Calculated properties

[HSE06] clinoenstatite (magnesium metasilicate), Mg vacancy, crystallographic site 4e, x/a = 0.24, y/b = 0.01, z/c = 0.46: 0–0 transition energy for electron capture starting from charge state -1 = 4.89 eV, Franck–Condon shift for electron capture at charge -1 = 1.45 eV, mean energy of the phonons coupled to electron capture by a center of charge -1 = 86 meV, lower bound on the electron–phonon coupling strength (Huang–Rhys S) for electron capture at defect charge -1 = 16.9, classical barrier height Eb for radiationless electron capture at defect charge -1 = 2.05 eV, Eem (radiative e⁻ capture, initial charge -1) = 3.45 eV
[r2SCAN] Ga2 Ge1 Se1 (I-42d), (101)-oriented surface, outermost layer half a layer of Ga, subsurface Ge, from the bulk band edges: ionization energy = 4.88 eV
[HSE06] B1 Cu1 S1 Se1 (Cc), (010)-oriented surface, outermost layer Se, subsurface Cu, from the bulk band edges: E_vac − E_CBM = 3.17 eV
[r2SCAN with HSE06 band edges] zircon-type terbium phosphate, N substitutional on O: number of singly occupied orbitals in the +1 charge state = 2, number of singly occupied orbitals in the 0 charge state = 1, number of singly occupied orbitals in the -1 charge state = 0.00
[r2SCAN] β-Si3N4 (P63/m), interstitial O (remark: the host may rearrange around O_i(-2)): E(0/-2) - E_VBM = 1.78 eV
[r2SCAN+rVV10 with HSE06 band edges] Ga7Se10 (gallium selenide) (R32), Cl substitutional on Se, Wyckoff position 9d at (0.59, 0, 0) (remark: further charges may be stable): no-phonon line energy for hole trapping by the defect in charge state -1 = 1.71 eV, lattice relaxation energy for hole capture by the -1 charge state = 0.68 eV, average phonon energy ⟨ħω⟩ for hole trapping at a defect of charge -1 = 17 meV, lower limit of the Huang-Rhys parameter for hole capture at q = -1 = 39.6, classical barrier for nonradiative hole capture in charge state -1 = 0.39 eV, emission peak energy for radiative hole capture in charge state -1 = 1.03 eV
[DD-RSH-CAM] Bi2 O2 Se3 Sr2 (C2/m), Li substitutional on Sr: E(0/-1) - E_VBM = 0.00 eV, E_CBM - E(0/-1) = 1.80 eV
[HSE06] zinc-blende gallium arsenide, V_{Ga}-mediated Be_{Ga} diffusion, net charge -4 (remark: The guest and the vacancy have formal charges of one sign, so they may repel, and be kept together only by the definition; this method missed its lab check): Em (3D) = 2.11 eV
[r2SCAN+rVV10] Pd2 Se3 Te1 (C2/m): χ (monolayer) = 4.84 eV, layer thickness between outermost atomic planes = 3.20 Å, repeat distance per layer in the bulk = 4.96 Å, minimum interlayer atom–atom distance = 3.15 Å
[r2SCAN] Be2SnSiAs4 (I-4), (101) surface, ending in Be over As and Sn and, on the other side, ending in As over Be and As: average surface energy of the two slab faces = 1.07 J/m², mean direction-averaged surface stress (tensile positive) = 1.0 N/m
[r2SCAN with HSE06 band edges] Sr2TiO(PO4)2 (Cc), La on Sr's site, site 4a at 0 0.38 0.5, in the growth that favours it most (remark: further charges may be stable): formation energy for EF in the middle of the band gap = -1.11 eV
[r2SCAN+U] MgV6O15 (magnesium vanadium oxide) (Cm): distance between the nearest vanadium and oxygen atoms = 1.56 Å, distance between the nearest magnesium and oxygen atoms = 1.97 Å